Simulation summary

* a-InGaZnO4 (6.9 OH/nm²), band of the bend of OH bonded to Ga (mixed with the bend of OH bonded to two Zn; one mode per cell) at the reacting site before the step O-AlCl2* + H2O → O-AlCl(OH)* + HCl (earlier: AlCl3 monomer binds at O-H and loses Cl as HCl), in-plane cell area of 1.2 nm²: rev-vdW-DF2 (remark: such values missed their lab check in r2SCAN+rVV10; one small patch, and a learned potential made the glass) harmonic wavenumber 817 1/cm
* (101)-oriented alpha-cristobalite SiO2 with 4.9 Q3 Si-OH surface sites per nm², band of the C-C stretch of CH bonded to two C and Ru (mixed with the bend of CH bonded to two C and Ru; the higher in wavenumber of 2 such; 2 modes per cell) at the reacting site before the step O-Ru(C5H5)(CO)2* + H2O → O-Ru(OH)(CO)2* + CpH (earlier: RuCpEt(CO)2 binds at O-H and loses Et as C2H6), in-plane cell area of 1.6 nm²: DFT (PBEsol) (remark: such values missed their lab check in r2SCAN+rVV10) intensity-weighted mean harmonic frequency 1355 1/cm
* β-Si3N4(0001) with 6.0 NH2 and 6.0 NH per nm², band of the antisymmetric N-H stretch of weakly hydrogen-bonded NH2 bonded to Si (3 modes per cell) at the reacting site before the step N-H* + Si(nPr)(OMe)3 → N-Si(nPr)(OMe)2* + MeOH, 1.5 nm² cell: r2SCAN+rVV10 (remark: such values missed their lab check in r2SCAN+rVV10) intensity-weighted mean harmonic frequency 3600 1/cm, harmonic frequency with H replaced by D 2654 1/cm
* clean Rh(111), band of the umbrella of CH3 bonded to N (2 modes per cell) at the reacting site before the step NMe2* + H* → HNMe2 (earlier: HNMe2 dissociates at a bond to H), in-plane cell area of 1.0 nm²: DFT (PBEsol) (remark: such values missed their lab check in r2SCAN+rVV10) intensity-weighted mean harmonic frequency 1376 1/cm
* ordered Hf0.5Zr0.5O2 (Pc), nearest-neighbor C_O–La_Hf pair, polar orthorhombic phase, Hf and Zr in alternate (001) planes, charge +1, at a 4-fold site of O, C1 symmetry, local vibrational mode: the only one: RPBE at r2SCAN's lattice (remark: its lab check passed, but had no case like this) harmonic wavenumber 860 1/cm
* clean Ru(0001), band of the bend of CH bonded to two C and Ru (the 4th highest in wavenumber of 4 such; 2 modes per cell) at the reacting site after the step Cu(acac)2 → Cu(acac)* + acac*, in-plane cell area of 1.0 nm²: r2SCAN+rVV10 (remark: such values missed their lab check in r2SCAN+rVV10; the product may have lower forms) intensity-weighted mean harmonic frequency 837 1/cm
* 4H-SiC(0001) slab with one OH adsorbed on every first-layer Si atom, band of the bend of OH bonded to Mo and Si (the higher in wavenumber of 2 such; one mode per cell) at the reacting site after the step O-H* + MoO2Cl2 → O-MoO2Cl* + HCl, in-plane cell area of 1.0 nm²: r2SCAN+rVV10 (remark: an idealized termination; the product may have lower forms) harmonic wavenumber 1076 1/cm
* AlN(0001) with NH2 and NH3 coadsorbed in a 3:1 ratio and occupying all top-layer Al sites, band of the wag of NH2 bonded to Al (mixed with the rock of NH2 bonded to Al; the 2nd highest in wavenumber of 4 such; 2 modes per cell), in-plane cell area of 1.0 nm²: DFT (PBEsol) (remark: the slab has an unscreened polarization field) intensity-weighted mean harmonic frequency 696 1/cm